Task: estimate the DEVSIM and ngspice, from AMSET on HSE06's bands result for triclinic Pb$_{2}$Se$_{11}$ (P1) (level: amset-hse06, length: 12, thickness: 3, oxide: 0.7, gates: 2, supply: 0.6, off: -8).
Answer: ring oscillator stage delay 5.1 ps and RO energy/cycle per stage 2.47 fJ

Task: estimate the DEVSIM and ngspice, from AMSET on HSE06's bands result for PbSe4 (P1).
Answer: ring oscillator stage delay 7.2 ps and RO energy/cycle per stage 2.60 fJ